r2SCAN+D3 run on FeOCl-type ZrNI finished: formation energy = -1.7 eV per atom
r2SCAN run on MgMn6In2Ga2Sn2 [P6/mmm, #191] finished: formation energy = -0.1 eV per atom
r2SCAN run on zinc manganese sulfide ZnMnS2 [P3m1, #156] finished: formation energy = -1.0 eV per atom
r2SCAN+U run on VAsO4 [P21212, #18] finished: formation energy = -1.8 eV per atom
PBEsol run on Rb2KCuSe2 [R3m] finished: formation energy = -0.9 eV per atom
r2SCAN+U+rVV10 run on scandium titanium chloride ScTi8Cl18 [P1, #1] finished: formation energy = -1.9 eV per atom
PBE run on U4Pd7Ga6 [Im-3m] finished: formation energy = -0.4 eV per atom
r2SCAN+rVV10 run on NaLiTe [P63mc] finished: formation energy = -1.1 eV per atom
r2SCAN run on yttrium technetium nitride YTcN3 [R3c, #161] finished: formation energy = -0.7 eV per atom
PBE run on KCr3O8 [C2/m] finished: formation energy = -1.9 eV per atom
r2SCAN run on rubidium iron fluoride RbFeF3 [C2/m, #12] finished: formation energy = -2.7 eV per atom
r2SCAN run on cesium magnesium hydride Cs3MgH5 [I4/mcm, #140] finished: formation energy = -0.3 eV per atom